Computed values

H-precovered GaN(0001), reaction SiH2Cl2(g) + H* → SiH2Cl* + HCl(g) (exchange with a surface group; the molecule's Cl atom bonds to the surface group's H atom, and the rest of the molecule stays on the surface) at a surface Ga atom, θ_H = 0.75 ML, cell area 1.05 nm² by RPBE//r2SCAN+rVV10 (remark: not checked against measurements) -> activation barrier (from an intermediate) 1.12 eV, transition-state energy (relative to the separated reactants) 1.20 eV, reverse barrier (from an intermediate) 0.57 eV, overall barrier (largest rise from any state to a later one, desorption included) 1.20 eV
Ge(111) surface with each topmost Ge atom bonded to one H atom, etch step (*Ge)GeH2F + HCl(g) → *GeH + GeH2ClF(g) (HCl breaking the last Ge-Ge back bond), 1.25 nm² surface cell by r2SCAN+rVV10 (remark: this method missed its lab check on barriers) -> activation barrier (from the adsorbed state) 1.36 eV, transition-state energy (relative to the separated reactants) 1.05 eV, reverse barrier (from the adsorbed products) 1.40 eV
pristine InAs(110) surface, reaction SiH3(NiPr2) → SiH3* + NiPr2* (dissociative adsorption), 1.57 nm² surface cell by HSE06-D3(BJ)//r2SCAN+rVV10 (remark: r2SCAN+rVV10 missed its lab check on barriers; a lower path may exist) -> activation barrier (from the adsorbed state) 1.40 eV, transition-state energy (relative to the separated reactants) 0.41 eV, reverse barrier 0.73 eV, overall barrier (largest rise from any state to a later one) 1.40 eV
RuAl(110) at a terrace F density of 1.0 per nm², etch step *Ru + *F → RuF(g) (the Ru is an adatom, and takes F from the terrace), 1.00 nm² surface cell by r2SCAN+rVV10 (remark: not checked against measurements; r2SCAN+rVV10's magnetism here may be an artefact) -> activation barrier 0.34 eV